Simulation summary

Task: estimate the r2SCAN result for a neutral Si-on-Se antisite (site 2 of 2) in Y4SiSe3 (I4/mmm) (32-atom cell).
Answer: average nearest-neighbor outward relaxation at the defect site -0.079 angstrom and max. displacement of host atoms 0.089 angstrom

Q: What does r2SCAN give for neutral Zn on the Pt site (Zn_Pt) in ScPt2Zn3 (P6/mmm) (cell size N_atoms = 36)?
A: The average nearest-neighbor outward relaxation at the defect site is 0.053 angstrom and the max. displacement of host atoms is 0.200 angstrom.

Q: What does r2SCAN give for a neutral vacancy on the Cs sublattice (V_Cs) (site 1 of 2) in Cs2Sn2O3 (R-3m) (cell size N_atoms = 28)?
A: The average nearest-neighbor outward relaxation at the defect site is 0.136 angstrom and the max. displacement of host atoms is 0.140 angstrom.

Q: What does r2SCAN give for neutral Sc on the Cu site (Sc_Cu) in Sc2PdCu (P4/mmm) (cell size N_atoms = 32)?
A: The average nearest-neighbor outward relaxation at the defect site is 0.129 angstrom and the max. displacement of host atoms is 0.151 angstrom.

Task: estimate the r2SCAN result for a neutral vacancy on the Bi sublattice (V_Bi) in Ti3Bi (C2) (cell size N_atoms = 32).
Answer: average nearest-neighbor outward relaxation at the defect site -0.427 angstrom and max. displacement of host atoms 1.354 angstrom

Task: estimate the r2SCAN result for neutral Sc on the Zn site (Sc_Zn) in ScRhNiZn (F-43m) (cell size N_atoms = 32).
Answer: average nearest-neighbor outward relaxation at the defect site 0.005 angstrom and max. displacement of host atoms 0.068 angstrom

Task: estimate the r2SCAN result for a neutral Ni vacancy in SrNi2Si (Pmmn) (32-atom cell).
Answer: average nearest-neighbor outward relaxation at the defect site -0.009 angstrom and max. displacement of host atoms 0.146 angstrom

Task: estimate the HSE06 result for a neutral O vacancy (site 4 of 6) in KZnB3O6 (P-1) (44-atom cell).
Answer: average nearest-neighbor outward relaxation at the defect site -0.265 angstrom and max. displacement of host atoms 0.486 angstrom

Q: What does r2SCAN give for a neutral Si vacancy (site 1 of 3) in Ca2CoPt3Si4 (P-4m2) (30-atom cell)?
A: The average nearest-neighbor outward relaxation at the defect site is 0.007 angstrom and the max. displacement of host atoms is 0.061 angstrom.

Task: estimate the r2SCAN result for a neutral vacancy on the Ga sublattice (V_Ga) in LaGa2Ge2 (P-3m1) (cell size N_atoms = 30).
Answer: average nearest-neighbor outward relaxation at the defect site 0.079 angstrom and max. displacement of host atoms 0.267 angstrom

Q: What does r2SCAN give for a neutral Zn vacancy in Ca4ZnAl (P4/mmm) (24-atom cell)?
A: The average nearest-neighbor outward relaxation at the defect site is 0.014 angstrom and the max. displacement of host atoms is 0.014 angstrom.

Task: estimate the r2SCAN result for neutral Sn on the Zn site (Sn_Zn) in Ca2ZnSn (P4/mmm) (cell size N_atoms = 32).
Answer: average nearest-neighbor outward relaxation at the defect site 0.028 angstrom and max. displacement of host atoms 0.100 angstrom

Task: estimate the r2SCAN result for neutral Ni on the Mo site (Ni_Mo) (next to 6 Mo, 4 Ni and 2 W) in W3Mo3Ni2 (P4mm) (cell size N_atoms = 32).
Answer: average nearest-neighbor outward relaxation at the defect site -0.059 angstrom and max. displacement of host atoms 0.094 angstrom

Q: What does r2SCAN give for a neutral vacancy on the F sublattice (V_F) (site 2 of 2) in Ba2AgCuTe2F2 (P-4m2) (cell size N_atoms = 32)?
A: The average nearest-neighbor outward relaxation at the defect site is 0.047 angstrom and the max. displacement of host atoms is 0.047 angstrom.

Q: What does r2SCAN give for neutral Pd on the Mg site (Pd_Mg) in Mg2TiPd9 (P4/mmm) (cell size N_atoms = 48)?
A: The average nearest-neighbor outward relaxation at the defect site is -0.011 angstrom and the max. displacement of host atoms is 0.052 angstrom.

Task: estimate the r2SCAN result for a neutral Pd vacancy (11-fold site) in MgPd5Ga (P4/mmm) (28-atom cell).
Answer: average nearest-neighbor outward relaxation at the defect site -0.041 angstrom and max. displacement of host atoms 0.126 angstrom

Q: What does r2SCAN give for a neutral vacancy on the Nb sublattice (V_Nb) in Ta4NbMo3 (Pmmm) (cell size N_atoms = 32)?
A: The average nearest-neighbor outward relaxation at the defect site is -0.070 angstrom and the max. displacement of host atoms is 0.079 angstrom.

Task: estimate the r2SCAN result for a neutral vacancy on the Sc sublattice (V_Sc) (site 1 of 2) in Sc4TiN5 (I4/mmm) (cell size N_atoms = 50).
Answer: average nearest-neighbor outward relaxation at the defect site 0.146 angstrom and max. displacement of host atoms 0.191 angstrom

Q: What does r2SCAN give for a neutral vacancy on the Zn sublattice (V_Zn) in CaZnSi (P63/mmc) (cell size N_atoms = 54)?
A: The average nearest-neighbor outward relaxation at the defect site is 0.030 angstrom and the max. displacement of host atoms is 0.117 angstrom.

Q: What does r2SCAN give for a neutral H vacancy in K2MgCoH6 (P-3) (30-atom cell)?
A: The average nearest-neighbor outward relaxation at the defect site is 0.118 angstrom and the max. displacement of host atoms is 0.177 angstrom.

Q: What does r2SCAN give for neutral Bi on the Sr site (Bi_Sr) (site 2 of 4) in Sr10Bi4O3 (I4/mmm) (cell size N_atoms = 34)?
A: The average nearest-neighbor outward relaxation at the defect site is 0.777 angstrom and the max. displacement of host atoms is 0.955 angstrom.

Q: What does r2SCAN give for a neutral vacancy on the As sublattice (V_As) (site 3 of 3) in Ca2Pt3CuAs4 (P-4m2) (cell size N_atoms = 30)?
A: The average nearest-neighbor outward relaxation at the defect site is -0.555 angstrom and the max. displacement of host atoms is 1.487 angstrom.

Q: What does r2SCAN give for neutral Pd on the Bi site (Pd_Bi) (11-fold site) in Pd5Bi2 (P-1) (cell size N_atoms = 28)?
A: The average nearest-neighbor outward relaxation at the defect site is -0.058 angstrom and the max. displacement of host atoms is 0.133 angstrom.

Q: What does r2SCAN give for neutral Pt on the Ag site (Pt_Ag) (next to 5 Ag and 7 Pt) in Pt7Ag5 (Pmm2) (cell size N_atoms = 36)?
A: The average nearest-neighbor outward relaxation at the defect site is -0.014 angstrom and the max. displacement of host atoms is 0.052 angstrom.

Task: estimate the HSE06 result for a neutral vacancy on the O sublattice (V_O) (4-fold site) in Sc6ReO12 (R-3) (cell size N_atoms = 38).
Answer: average nearest-neighbor outward relaxation at the defect site 0.243 angstrom and max. displacement of host atoms 0.449 angstrom

Task: estimate the r2SCAN result for a neutral vacancy on the Cr sublattice (V_Cr) in LaZr2CrN4 (P21/m) (cell size N_atoms = 32).
Answer: average nearest-neighbor outward relaxation at the defect site 0.144 angstrom and max. displacement of host atoms 0.308 angstrom

Q: What does r2SCAN give for a neutral vacancy on the In sublattice (V_In) (site 1 of 2) in Sc3In3Ga2N8 (C2/m) (cell size N_atoms = 48)?
A: The average nearest-neighbor outward relaxation at the defect site is 0.085 angstrom and the max. displacement of host atoms is 0.610 angstrom.

Task: estimate the PBEsol result for a neutral vacancy on the Hf sublattice (V_Hf) in HfFeIr2Co2Ga2 (P-4m2) (cell size N_atoms = 32).
Answer: average nearest-neighbor outward relaxation at the defect site -0.066 angstrom and max. displacement of host atoms 0.163 angstrom

Q: What does r2SCAN give for neutral Ga on the Ag site (Ga_Ag) in Ag3GaBi3S8 (R-3m) (cell size N_atoms = 30)?
A: The average nearest-neighbor outward relaxation at the defect site is -0.198 angstrom and the max. displacement of host atoms is 0.258 angstrom.

Q: What does r2SCAN give for a neutral O vacancy in Nb5Pt3O (P63/mcm) (36-atom cell)?
A: The average nearest-neighbor outward relaxation at the defect site is 0.013 angstrom and the max. displacement of host atoms is 0.081 angstrom.

Q: What does HSE06 give for neutral Al on the Ba site (Al_Ba) in BaAlBO3F2 (P63/m) (cell size N_atoms = 48)?
A: The average nearest-neighbor outward relaxation at the defect site is 0.004 angstrom and the max. displacement of host atoms is 0.694 angstrom.

Q: What does r2SCAN give for neutral Y on the Al site (Y_Al) in YSc4AlN6 (P3m1) (cell size N_atoms = 48)?
A: The average nearest-neighbor outward relaxation at the defect site is 0.131 angstrom and the max. displacement of host atoms is 0.135 angstrom.